{"compound": "tetragonal ThRuAsN", "space_group": "P4/nmm", "method": "r²SCAN", "Fermi-level DOS projected onto Th 6d orbitals (per eV per Th atom)": 0.053, "Fermi-level DOS projected onto Th 5f orbitals (per eV per Th atom)": 0.033, "Fermi-level DOS projected onto Ru 4d orbitals (per eV per Ru atom)": 0.65, "Fermi-level DOS projected onto As 4s orbitals (per eV per As atom)": 0.016, "Fermi-level DOS projected onto As 4p orbitals (per eV per As atom)": 0.14, "Fermi-level DOS projected onto N 2p orbitals (per eV per N atom)": 0.032}
{"compound": "tetragonal TmCu2Si2", "space_group": "I4/mmm", "method": "r²SCAN", "Fermi-level DOS projected onto Tm 5d orbitals (per eV per Tm atom)": 0.35, "Fermi-level DOS projected onto Cu 3d orbitals (per eV per Cu atom)": 0.074, "Fermi-level DOS projected onto Si 3p orbitals (per eV per Si atom)": 0.20}
{"compound": "orthorhombic Mg3Zr2Ti2", "space_group": "Cmmm", "method": "r²SCAN", "Fermi-level DOS projected onto Zr 4d orbitals (per eV per Zr atom)": 0.45, "Fermi-level DOS projected onto Ti 3d orbitals (per eV per Ti atom)": 0.91}
{"compound": "tetragonal BaY4In5", "space_group": "P4/mmm", "method": "r²SCAN", "Fermi-level DOS projected onto Ba 5d orbitals (per eV per Ba atom)": 0.72, "Fermi-level DOS projected onto Y 4d orbitals (per eV per Y atom)": 0.73, "Fermi-level DOS projected onto In 5s orbitals (per eV per In atom)": 0.060, "Fermi-level DOS projected onto In 5p orbitals (per eV per In atom)": 0.30}
{"compound": "trigonal ScMgPt2Al2", "space_group": "P-3m1", "method": "r²SCAN", "Fermi-level DOS projected onto Sc 3d orbitals (per eV per Sc atom)": 0.84, "Fermi-level DOS projected onto Pt 5d orbitals (per eV per Pt atom)": 0.20, "Fermi-level DOS projected onto Al 3p orbitals (per eV per Al atom)": 0.49}
{"compound": "orthorhombic La6ScZn5", "space_group": "Cmmm", "method": "r²SCAN", "Fermi-level DOS projected onto La 5d orbitals (per eV per La atom)": 1.20, "Fermi-level DOS projected onto La 4f orbitals (per eV per La atom)": 0.12, "Fermi-level DOS projected onto Sc 3d orbitals (per eV per Sc atom)": 0.91, "Fermi-level DOS projected onto Zn 3d orbitals (per eV per Zn atom)": 0.017}
{"compound": "tetragonal HfPd7Ge2", "space_group": "I4/mmm", "method": "r²SCAN", "Fermi-level DOS projected onto Hf 5d orbitals (per eV per Hf atom)": 0.21, "Fermi-level DOS projected onto Pd 4d orbitals (per eV per Pd atom)": 0.11, "Fermi-level DOS projected onto Ge 4s orbitals (per eV per Ge atom)": 0.051, "Fermi-level DOS projected onto Ge 4p orbitals (per eV per Ge atom)": 0.29}
{"compound": "MnFeCo2", "space_group": "P4/mmm", "method": "r²SCAN", "Fermi-level DOS projected onto Mn 3d orbitals (per eV per Mn atom)": 0.32, "Fermi-level DOS projected onto Fe 3d orbitals (per eV per Fe atom)": 0.080, "Fermi-level DOS projected onto Co 3d orbitals (per eV per Co atom)": 0.61}
{"compound": "monoclinic HfZrTiNi2Pd2As4", "space_group": "Pm", "method": "r²SCAN", "Fermi-level DOS projected onto As 4p orbitals (per eV per As atom)": 0.069}
{"compound": "cubic Ba2RhPtZn6", "space_group": "Fm-3m", "method": "r²SCAN", "Fermi-level DOS projected onto Ba 5d orbitals (per eV per Ba atom)": 0.46, "Fermi-level DOS projected onto Rh 4d orbitals (per eV per Rh atom)": 0.13, "Fermi-level DOS projected onto Pt 5d orbitals (per eV per Pt atom)": 0.078, "Fermi-level DOS projected onto Zn 3d orbitals (per eV per Zn atom)": 0.004}
{"compound": "orthorhombic Sr2Ni9Ge", "space_group": "Cmmm", "method": "r²SCAN", "Fermi-level DOS projected onto Sr 4d orbitals (per eV per Sr atom)": 0.18, "Fermi-level DOS projected onto Ni 3d orbitals (per eV per Ni atom)": 0.79, "Fermi-level DOS projected onto Ge 4s orbitals (per eV per Ge atom)": 0.022, "Fermi-level DOS projected onto Ge 4p orbitals (per eV per Ge atom)": 0.40}
{"compound": "monoclinic La8Cu2Zn", "space_group": "C2/m", "method": "r²SCAN", "Fermi-level DOS projected onto La 5d orbitals (per eV per La atom)": 0.95, "Fermi-level DOS projected onto La 4f orbitals (per eV per La atom)": 0.11, "Fermi-level DOS projected onto Cu 3d orbitals (per eV per Cu atom)": 0.099, "Fermi-level DOS projected onto Zn 3d orbitals (per eV per Zn atom)": 0.018}
{"compound": "orthorhombic Mg4NiSn", "space_group": "Immm", "method": "r²SCAN", "Fermi-level DOS projected onto Ni 3d orbitals (per eV per Ni atom)": 0.27, "Fermi-level DOS projected onto Sn 5s orbitals (per eV per Sn atom)": 0.024, "Fermi-level DOS projected onto Sn 5p orbitals (per eV per Sn atom)": 0.35}
{"compound": "monoclinic Nb2Se3", "space_group": "C2/m", "method": "r²SCAN", "Fermi-level DOS projected onto Nb 4d orbitals (per eV per Nb atom)": 0.70, "Fermi-level DOS projected onto Se 4p orbitals (per eV per Se atom)": 0.13}
{"compound": "trigonal Ti8In4CN3", "space_group": "P-3m1", "method": "r²SCAN", "Fermi-level DOS projected onto Ti 3d orbitals (per eV per Ti atom)": 0.94, "Fermi-level DOS projected onto In 5s orbitals (per eV per In atom)": 0.014, "Fermi-level DOS projected onto In 5p orbitals (per eV per In atom)": 0.13, "Fermi-level DOS projected onto C 2p orbitals (per eV per C atom)": 0.023, "Fermi-level DOS projected onto N 2p orbitals (per eV per N atom)": 0.031}
{"compound": "cubic CaLaAg2", "space_group": "Fm-3m", "method": "r²SCAN", "Fermi-level DOS projected onto Ca 3d orbitals (per eV per Ca atom)": 0.49, "Fermi-level DOS projected onto La 5d orbitals (per eV per La atom)": 1.36, "Fermi-level DOS projected onto La 4f orbitals (per eV per La atom)": 0.16, "Fermi-level DOS projected onto Ag 4d orbitals (per eV per Ag atom)": 0.051}